Computed values

| formula | symmetry | case | functional | remark | result |
|---|---|---|---|---|---|
| gas-phase reaction ReF4 → ReF3 + F | - | - | a collision-limit estimate on ωB97M-V//PBE0-D3(BJ) | not checked against measurements | log10 of an upper bound on the high-pressure rate constant in s⁻¹ at 200 °C -32.4; log10 of an upper bound on the high-pressure rate constant in s⁻¹ at 300 °C -23.8; log10 of an upper bound on the high-pressure rate constant in s⁻¹ at 400 °C -17.8 |
| N diffusion along the symmetric tilt grain boundary of hcp Ru with boundary plane (11$\bar{2}$1) and tilt axis [1$\bar{1}$00] | - | - | DFT-PBEsol | the same calculation in r2SCAN missed its lab check | activation enthalpy of diffusion in the [1$\bar{1}$00] direction, including any defect formation enthalpy 0.95 eV; activation enthalpy of diffusion in the [11$\bar{2}$$\bar{6}$] direction, including any defect formation enthalpy 0.95 eV; minimum activation energy over directions, referenced to bulk diffusion -0.11 eV; minimum Q$_{gb}$ plus segregation energy, relative to lattice diffusion -0.65 eV |
| wurtzite GaN | P63mc | P on N's site next to interstitial H, charge -1, Cs symmetry, local vibrational mode: the highest of 3, mainly a stretch of Ga-H | PBEsol at r²SCAN's lattice | - | harmonic wavenumber 1728 1/cm |
| the gas-phase reaction BMe2(nBu) → BMe2 + nBu | - | - | r²SCAN-D4//PBE0-D3(BJ) | not checked against measurements | DH_298 (bond dissociation enthalpy) 383.9 kJ mol⁻¹ |